Formula	Space group	System	Method	Remark	Result	experiment
BaTlSb	P6$_3$mc, hexagonal	(11-20) surface, 9.7 Å film	hybrid DFT (HSE06)	-	E$_{surf}$ 0.41 J m-2	-
Hf$_2$PdS$_6$	P-1, triclinic	-	DFT (PBEsol)	-	mass density 5.977 g cm⁻³; average nearest-neighbor distance 2.319 Å; cell parameter a 3.393 Å; lattice parameter b 5.901 Å; unit-cell parameter c 9.787 Å; average distance between Hf and its 7 nearest neighbours 2.589 Å	-
Zr$_3$PdPt$_3$As$_4$	Cm, monoclinic	-	DFT (r2SCAN)	-	enthalpy of formation -0.91 eV/atom	-
Ta$_2$Nb$_2$VN$_5$	P-6m2, hexagonal	neutral vacancy on the niobium sublattice, 40-atom cell, from the pure elements	hybrid DFT (HSE06)	doubtful: it includes the strain energy of another functional's geometry	formation energy 4.79 eV	-
Ba$_3$In$_2$Sn$_3$	Cmcm, orthorhombic	-	DFT-LDA	-	electronic DOS in a window of about ±0.4 eV centered on the Fermi energy 0.446 states/eV per atom	-
Ti6GeSi2	P31m	neutral Ge vacancy, 54-atom cell, from the pure elements	DFT (PBEsol)	-	formation energy 2.69 eV	-
Mg$_4$IrCu$_2$	R-3m, rhombohedral	(0001) surface, 14.1 Å film	DFT (r2SCAN)	-	average nearest-neighbor distance 2.604 Å; film thickness t from the outermost nuclear positions 12.37 Å; shortest nearest-neighbor distance 2.553 Å	-
Hf$_3$RuCu$_2$	P4/mmm, tetragonal	-	PET-OMAD-S (machine-learned potential)	without LO-TO splitting	highest-frequency Γ mode without LO–TO splitting 163 cm^-1	-
Tl4SiS4	Cc	Cd substituting for Tl (site 1 of 4), 1 in 16	hybrid DFT (HSE06)	-	theoretical largest energy gap near the Fermi level 1.151 eV; theoretical energy gap between occupied and unoccupied states 0.721 eV; cell spin magnetic moment 1 Bohr magnetons; maximum spin magnetic moment on a single atom 0.158 Bohr magnetons	undoped Tl4SiS4 (phase not stated): band gap = 2.2 eV
Ti$_5$Cu$_3$	P4/mmm, tetragonal	substitutional niobium impurity at the titanium site (site 2 of 3), 1 in 20	hybrid DFT (HSE06)	-	ΔE$_{sub}$ 0.35 eV	-
Ag$_2$RhBr$_6$	P-31m, trigonal	neutral oxygen interstitial, 27-atom cell	DFT-LDA	-	electronic DOS in a window of about ±0.4 eV centered on the Fermi energy 0.666 states/eV per atom	-
Ag$_2$Cu$_2$In	R-3m, rhombohedral	(10-11) surface, 10.0 Å film	SG4	doubtful: it includes the strain energy of another functional's geometry	E$_{surf}$ 0.64 J m-2	-